Formula & Space group & System & Method & Remark & Result \\
\hline
K2AlInTe4 & I-42m & - & WC & - & V/N 32.2 Å3/atom \\
V3Fe5 & R32 & cell parameters taken from Mn3Fe5 & r²SCAN+rVV10 & doubtful & magnetic moment 0.80 Bohr magnetons per atom \\
La2Ti4PdRh3 & Amm2 & - & r2SCAN & - & V/N 20.1 Å3/atom \\
Ti2Ru6B & Fm-3m & - & SevenNet-0 (machine-learned potential) & - & Hill-averaged shear modulus G_H 18.47 GPa; Hill-averaged Young's modulus 54.00 GPa; C11 290.5 GPa; C12 210.6 GPa; C44 10.37 GPa; Voigt-Reuss-Hill Poisson ratio ν_VRH 0.462 \\
Y2ZrO5 & Cmcm & - & r2SCAN & - & formation energy from the elements -3.73 eV per atom \\
Zn4SeTe3 & Pmm2 & - & N12 & - & electron effective mass m* 0.09 m₀ \\
BaPtZn & P-6m2 & - & PBEsol & - & ⟨ρλ⟩ (orientational average) 24.27 10⁻¹⁶ Ω m²; bulk resistivity × MFP, basal plane 21.06 10⁻¹⁶ Ω m²; ρλ along the c-axis 34.94 10⁻¹⁶ Ω m²; Voigt-Reuss-Hill Poisson ratio ν_VRH 0.349; speed of sound (longitudinal, polycrystalline) 3.148 km s⁻¹; shear sound speed (polycrystalline) 1.518 km s⁻¹ \\
SnGe3S2Se2 & R3m & under 1.5 GPa & r2SCAN & without LO-TO splitting & ω_max(Γ) 267 cm⁻¹ \\
C40 CrSi2 & P6222 & -1% biaxial strain in the (0001) plane & SCAN & - & strain energy per atom 3.029 meV atom⁻¹; average in-plane stress (tensile positive) -4.727 GPa \\
Hg3ZnSTe3 & R3m & - & LDA & doubtful: it includes the strain energy of another functional's geometry & formation energy from the elements -0.23 eV per atom \\
Y3RuNi2 & P4/mmm & - & PBEsol & - & electron-phonon resistivity at 300 K 11.3 μΩ cm \\
RhIr2Mg3 & P4/mmm & - & PBEsol & without LO-TO splitting & ω_max(Γ) 329 cm⁻¹ \\